Calculated properties

ordered ZnS0.5Se0.5 (F-43m) by AM05 → computed band gap Eg 1.7 eV
HfZr2TiSe8 (I-42m) by HSE (remark: doubtful: the step to a band edge, which was taken from another method's bands, may not hold here) → computed band gap Eg 1.0 eV
GdIrSi3 (I4mm) by DFT-LDA → computed band gap Eg 0.0 eV
In2AlP2As (P3m1), at 6 GPa by PBEsol+SOC → computed band gap Eg 0.7 eV